Crystal & Theory & Remark & Result \\
\hline
F-43m AlSb(110) on Pnma YF3(010) & r²SCAN+rVV10 with HSE06 band edges & - & valence band discontinuity ΔE$_v$ (positive if higher in AlSb) 6.99 eV; conduction band discontinuity ΔE$_c$ (positive if higher in AlSb) -1.77 eV \\
tetragonal copper zinc germanium sulfide (001)/cubic copper niobium sulfide (100) interface & r²SCAN+rVV10 with HSE06 band edges & - & valence band discontinuity ΔE$_v$ (positive if higher in Cu$_2$ZnGeS$_4$) 0.764 eV; conduction band discontinuity ΔE$_c$ (positive if higher in Cu$_2$ZnGeS$_4$) -0.153 eV \\
P21/c LaTaO4(100) on Pm-3m KMgF3(110) & r²SCAN+rVV10 with HSE06 band edges & - & valence band discontinuity ΔE$_v$ (positive if higher in LaTaO$_4$) 3.21 eV; conduction band discontinuity ΔE$_c$ (positive if higher in LaTaO$_4$) -1.59 eV \\
ZnV$_2$O$_6$(10$\bar{1}$) [C2/m] on BaAu$_2$O$_4$(112) [I4$_1$/a] & r²SCAN+rVV10 with HSE06 band edges & - & valence band discontinuity ΔE$_v$ (positive if higher in ZnV$_2$O$_6$) -1.61 eV; conduction band discontinuity ΔE$_c$ (positive if higher in ZnV$_2$O$_6$) -1.03 eV \\
I4/mmm Ca2ZnN2(001) on I-4 Cu2ZnSnS4(001) & r²SCAN+rVV10 with HSE06 band edges & - & valence band discontinuity ΔE$_v$ (positive if higher in Ca$_2$ZnN$_2$) 0.490 eV; conduction band discontinuity ΔE$_c$ (positive if higher in Ca$_2$ZnN$_2$) 0.759 eV \\
BaTe$_2$(100) [I4/mcm] on InAs(111)A [F$\bar{4}$3m] & r²SCAN+rVV10 with HSE06 band edges & - & valence band discontinuity ΔE$_v$ (positive if higher in BaTe$_2$) 0.662 eV; conduction band discontinuity ΔE$_c$ (positive if higher in BaTe$_2$) 1.45 eV \\
I-42d SiO2(101) on P63mc CdSe(10-10), fit 2 & r²SCAN+rVV10 with HSE06 band edges & - & valence band discontinuity ΔE$_v$ (positive if higher in SiO$_2$) -3.18 eV; conduction band discontinuity ΔE$_c$ (positive if higher in SiO$_2$) 3.19 eV \\
MnPS$_3$(001) [C2/m] on MoSe$_2$(0001) [P6$_3$/mmc] & r²SCAN+rVV10 with HSE06 band edges & - & valence band discontinuity ΔE$_v$ (positive if higher in MnPS$_3$) -1.21 eV; conduction band discontinuity ΔE$_c$ (positive if higher in MnPS$_3$) 0.378 eV \\
R-3m CuAlO2(01-12) on Pbam PbZrO3(001) & r²SCAN+rVV10 with HSE06 band edges & - & valence band discontinuity ΔE$_v$ (positive if higher in CuAlO$_2$) 1.47 eV; conduction band discontinuity ΔE$_c$ (positive if higher in CuAlO$_2$) 1.44 eV \\
Fd-3m Si(100) on Pnnm RuP2(101) & r²SCAN+rVV10 with HSE06 band edges & - & valence band discontinuity ΔE$_v$ (positive if higher in Si) 0.286 eV; conduction band discontinuity ΔE$_c$ (positive if higher in Si) 0.356 eV \\
BN(0001) [P6$_3$/mmc] on CaMg$_2$Sb$_2$(10$\bar{1}$1) [P$\bar{3}$m1] & r²SCAN+rVV10 with HSE06 band edges & - & valence band discontinuity ΔE$_v$ (positive if higher in BN) -3.65 eV; conduction band discontinuity ΔE$_c$ (positive if higher in BN) 0.691 eV \\
BaSi$_2$O$_5$(100) [Pnma] on Na$_3$Sb(0001) [P6$_3$/mmc] & r²SCAN+rVV10 with HSE06 band edges & - & valence band discontinuity ΔE$_v$ (positive if higher in BaSi$_2$O$_5$) -4.44 eV; conduction band discontinuity ΔE$_c$ (positive if higher in BaSi$_2$O$_5$) 1.36 eV \\
SnSe(100) [Pnma] on Mg$_2$Si(110) [Fm$\bar{3}$m] & r²SCAN+rVV10 with HSE06 band edges & - & valence band discontinuity ΔE$_v$ (positive if higher in SnSe) -0.627 eV; conduction band discontinuity ΔE$_c$ (positive if higher in SnSe) -0.182 eV \\
Fd-3m Si(100) on I4/mmm Sr4P2O(001) & r²SCAN+rVV10 with HSE06 band edges & - & valence band discontinuity ΔE$_v$ (positive if higher in Si) 0.491 eV; conduction band discontinuity ΔE$_c$ (positive if higher in Si) -0.298 eV \\
AlF$_3$(0001) [R$\bar{3}$c] on SnNb$_2$O$_6$(001) [C2/c] & r²SCAN+rVV10 with HSE06 band edges & - & valence band discontinuity ΔE$_v$ (positive if higher in AlF$_3$) -4.95 eV; conduction band discontinuity ΔE$_c$ (positive if higher in AlF$_3$) 3.31 eV \\
RbSmSe$_2$(0001) [R$\bar{3}$m] on WSe$_2$(0001) [P6$_3$/mmc] & r²SCAN+rVV10 with HSE06 band edges & 4f levels left out & valence band discontinuity ΔE$_v$ (positive if higher in RbSmSe$_2$) 1.10 eV; conduction band discontinuity ΔE$_c$ (positive if higher in RbSmSe$_2$) 2.20 eV \\